Simulation summary

Compound  Symmetry  Case  Method  Remark  Result
ScPSe3S  P-1  Br on Se's site, site 2i at 0.41 0.26 0.37  r2SCAN+rVV10 with HSE06 band edges  -  zero-phonon transition energy for hole capture by the q = 0 defect 1.21 eV; relaxation energy E_rel (hole capture, initial charge 0) 0.55 eV; average vibrational quantum for hole capture by a center of charge 0 19 meV; Huang–Rhys factor S (lower bound, hole capture, q = 0) 29.4; classical barrier height Eb for nonradiative h⁺ capture at q = 0 0.20 eV; emission maximum assuming radiative hole capture by a center of charge 0 0.66 eV
Ba3CaIr2O9  P-3m1  (10-10) surface, ending in BaCaO over 2 O  r2SCAN  -  workfunction 1.3 eV
Li3Ba2TaN4  C2/c  (10-1) surface, ending in Ba over N  r2SCAN  -  perpendicular relaxation of the outermost barium atoms away from the slab's central plane -0.10 Å
lithium hexafluorobismuthate (LiBiF₆)  R-3  (0001)-oriented surface, a half layer of Li termination above 3 F, from the bulk band edges  HSE06  -  CBM depth below vacuum 5.8 eV
monoclinic dibarium magnesium disilicate  -  (001)-oriented surface, Ba termination above O  r2SCAN  -  ESS − EV (filled surface states) 1.12 eV; depth of empty surface states below the conduction band minimum 0.35 eV; average surface stress (fxx + fyy)/2 (positive in tension) 2.7 N/m
ZnIrF₆  R-3  (10-11)-oriented surface, a half layer of Zn termination above F  r2SCAN  -  calculated surface bandgap Eg 0.17 eV
Rh₅Ge₃  Pbam  (110)-oriented surface, 2 Rh termination above 2 Ge  r2SCAN  -  workfunction 4.7 eV
AlICl6  P21  interstitial Cl  r2SCAN+rVV10 with HSE06 band edges  From another starting structure this defect rearranged the whole cell, so a lower form exists, its energies are upper limits, and its levels may be wrong  N_unpaired (q = +1) 0.00; N_unpaired (q = 0) 1; N_unpaired (q = -1) 0.00
ordered Ga₀.₈₇₅Al₀.₁₂₅Sb  F-43m  Hᵢ  HSE06  -  charge-state transition level (-/+) referenced to the VBM 0.47 eV; charge-state transition level (-/+) under the CBM 0.46 eV
CaZnOS  P63mc  (11-20) surface, ending in CaZnOS over CaZnOS  r2SCAN  -  average surface stress (fxx + fyy)/2 (positive in tension) -0.1 N/m
La₂GaN₃  C2/c  (010)-oriented surface, a half layer of Ga₄N₂ termination above La₂N₃  r2SCAN  -  surface energy σ 1.1 J m-2
Sr₃AgGa  Cmcm  -  r2SCAN+rVV10  -  bulk interlayer spacing 10.98 Å; shortest distance between atoms in adjacent layers 4.40 Å
cinnabar-type mercury(II) selenide  -  Seᵢ, at the chemical potential limit most favorable to the defect  r2SCAN+rVV10 with HSE06 band edges  -  E_form at the VBM (q = +2) 0.71 eV; E_form at the VBM (q = +1) 0.88 eV; E_form at the VBM (q = 0) 1.27 eV
SrC2O2N2  R3c  S on N's site, site 18b at 0.02 0.12 0.64  r2SCAN with HSE06 band edges  -  charge-state transition level (0/+) referenced to the VBM 3.70 eV; charge-state transition level (0/+) under the CBM 1.68 eV; charge-state transition level (-/0) referenced to the VBM 4.92 eV; charge-state transition level (-/0) under the CBM 0.46 eV
YGe₂  Cmmm  (010)-oriented surface, Ge termination above Y, Ge and Ge  r2SCAN  -  workfunction 4.6 eV
CuAu-type In₀.₅Ga₀.₅As  -  Sn_{In}–S_{As} center, compositionally ordered alloy  HSE06  -  binding energy for S_{As}⁺ + Sn_{In}⁺ ⇌ (S_{As}–Sn_{In})²⁺ (positive means attraction) -0.57 eV